First-principles data

At the r2SCAN level, monoclinic Cs<sub>2</sub>Rb<sub>3</sub>F<sub>6</sub> [C2/m] shows an electric field gradient V<sub>zz</sub> at Cs of 4.46 ×10²¹ V/m², an EFG asymmetry parameter η at the Cs site of 0.20, a Cs quadrupolar coupling constant C<sub>Q</sub> (absolute value) of 0.370 MHz and a highest nuclear quadrupole resonance frequency of cesium of 0.079 MHz.
At the r2SCAN+rVV10 level, orthorhombic Na<sub>2</sub>LiHgBr<sub>5</sub> [Cmc2<sub>1</sub>] shows a ⟨q<sub>Bader</sub>⟩(Na) of 0.89 e, a ⟨q<sub>Bader</sub>⟩(Li) of 0.89 e, a ⟨q<sub>Bader</sub>⟩(Hg) of 0.76 e and a ⟨q<sub>Bader</sub>⟩(Br) of -0.69 e.